hybrid DFT (HSE06) run on monoclinic ZrO2 (space group P2_1/c), Al_Zr-Si_Zr complex, charge 0, spin 1/2, about C1 symmetry, nucleus: Zr with 7 O at 2.07 to 2.22 Å, 2.22 Å from the atom with the most spin (remark: a lower, rearranged state exists) finished: quadrupole coupling eQVzz/h of ⁹¹Zr = -46.3 MHz, field-gradient asymmetry η = 0.33, net spin on the atom (in its Voronoi cell) = -0.013 electrons, net s spin on the atom (in its PAW sphere) = -0.002 electrons, net p spin on the atom (in its PAW sphere) = -0.001 electrons, net d spin on the atom (in its PAW sphere) = -0.008 electrons
rev-vdW-DF2 run on CH3CH(CH3)OH* decomposition to CH3CH(CH2)OH* and H* on the (111) face of rhodium carrying 1.9 acetylacetonate groups per square nanometer, 1.57 nm² cell, acac: acetylacetonate finished: C-H distance in the transition state (breaking bond) = 1.52 Å, magnitude of the transition state's imaginary frequency (rigid slab) = 944 cm-1, net Bader charge on the adsorbate in the transition state = 0.04 e, zero-point correction to the forward barrier = -0.16 eV
optB86b-vdW on r2SCAN geometries run on cubic Al1 Ni1 (space group Pm-3m), vacancy-mediated vanadium diffusion, substitutional on the Al site, paired with V_Al (remark: not checked against measurements; activation energies built on it missed their lab check) finished: migration barrier (in all three dimensions) = 2.21 eV, top of the highest hop in which the guest moves (above the lowest guest-vacancy pair) = 2.21 eV
PBE0-D3(BJ)/SMD//B3LYP-D4 run on OH⁻ + N(CH3)4⁺ cleavage of the B-O bond, borosilicate glass cluster model B(OH)F-OSi(OH)3, in water, 3 extra explicit H2O, [preassociated etchant] = 1 M, associative mechanism (remark: this method missed its lab check; the change with temperature is unreliable) finished: log10 of the Eyring rate per bond in s⁻¹ (80 °C, 1 mol/L of preassociated etchant) = 4.1
DFT (r2SCAN) run on zinc blende ZnS with Ca on 4.17% of the cation sites, stress-free, one quasi-random Zn46Ca2S48 cell (remark: not checked against measurements) finished: energy relative to the wurtzite phase = -2.6 meV per formula unit
hybrid DFT (HSE06) run on cubic ordered Ga0.25Al0.75P (space group P-43m), Pt_Ga center, ordered phase of the alloy finished: distance from the Pt atom to its nearest neighbour, P (charge +1) = 2.32 Å, displacement of the Pt atom from the lattice site (charge +1) = 0.14 Å, distance from the Pt atom to its nearest neighbour, P (charge 0) = 2.36 Å, displacement of the Pt atom from the lattice site (charge 0) = 0.00 Å, distance from the Pt atom to its nearest neighbour, P (charge -1) = 2.35 Å, displacement of the Pt atom from the lattice site (charge -1) = 0.16 Å
r2SCAN+rVV10 run on octafluorocyclobutane adsorbed on GaN(0001), with OH on three in four of the top Ga atoms and H2O on the rest, undissociated, 0.95 molecules/nm² (remark: not checked against measurements; the slab has an unscreened polarization field; the surface is metastable, as it has a lower form) finished: adsorption energy (negative if bound) = -0.41 eV
DFT (LDA) run on polar orthorhombic Hf0.5Zr0.5O2 (space group 29) with a cation-site Sn fraction of 6.25%, film orientation (001), biaxial strain -2%, one Hf15Zr15Sn2O64 SQS, switching path: uniform, via tetragonal (remark: not checked against measurements) finished: switching barrier = 56.8 meV per formula unit, energy of the reversed state relative to the start, with the dopants left in place = 1.0 meV per formula unit, spontaneous polarization (half the charge switched along c) = 61.1 μC/cm²
r2SCAN+rVV10 run on perovskite SrZrO3:Hf (2 Hf_Zr per 8 f.u.), single quasirandom supercell with P21/m symmetry at zero stress (remark: not checked against measurements) finished: mean bond length of Sr = 2.675 Å, shortest bond of Sr = 2.503 Å, effective coordination number of Sr = 7.9, largest displacement of Sr from its ideal site = 0.18 Å, mean bond length of Hf = 2.082 Å, shortest bond of Hf = 2.080 Å
r2SCAN ΔSCF on r2SCAN+rVV10 geometries run on (101) surface of α-cristobalite SiO2 with a single-silanol density of 4.9 nm⁻², Cu atom (in C5HCuF6O2; bonded to 2 O, and to O of the surface) of the adsorbed product of the step O-H* + Cu(hfac)2 → O-Cu(hfac)* + Hhfac, coverage 0.61 × 10¹⁴ cm⁻² (remark: not checked against measurements; the product may have lower forms; less sure, as electrons probably drifted into a level that the hole pulls down; about the mean of a spin-split line; functionals disagree widely; less sure for a transition metal in a compound) finished: core-level Cu 2p3/2 binding-energy shift (relative to Cu bonded to 2 O and 2 C in gaseous Cu(hfac)(vtms)) = 0.05 eV, final-state (screening) part of the Cu 2p3/2 shift (relative to Cu bonded to 2 O and 2 C in gaseous Cu(hfac)(vtms)) = -1.95 eV
r2SCAN ΔSCF on HSE06 geometries run on HfO2 on Si(001), Si atom (bonded to 1 O at 1.64 Å and 3 Si at 2.33 to 2.42 Å; bonded to the added O; 0.7 Å into the Si from the interface) at a Si dangling bond (backed by three Si) with added OH (charge 0; 0.5 Å into the amorphous HfO2 from the interface) in a stack (remark: atoms' shifts narrowly missed their lab check; one small model of the interface; the frozen core made Si's shifts 12% too large in test molecules) finished: core-level Si 2p binding-energy shift (relative to the mean line inside the Si without the defect) = 0.58 eV
transition-state theory on r2SCAN+rVV10 run on Si(110)-H surface, reaction H* + H* → H2(g) (recombinative desorption) at two top atoms that face each other across a trough (Si-H and Si-H), in-plane supercell area 1.25 nm² (remark: this method missed its lab check on barriers) finished: log10 of the rate constant of crossing the barrier in s⁻¹ (400 °C) = -3.0, log10 of the rate constant of crossing the barrier in s⁻¹ (600 °C) = 1.1, log10 of the rate constant of crossing the barrier in s⁻¹ (800 °C) = 3.6, log10 of the rate constant of crossing the barrier in s⁻¹ (1000 °C) = 5.4